Calculated properties

K₂ZrWO₆ (P4/mmm, No. 123) was studied in PBEsol (remark: doubtful), where its density of states within about 0.4 eV of the Fermi level equals 0.082 states/eV per atom.
Si₂CGe (P4̄m2, No. 115) (at a (001) biaxial strain of -1%, indices referred to the ordered structure's axes) was studied in PBEsol, where its density of states within about 0.4 eV of the Fermi level equals 0.204 states/eV per atom.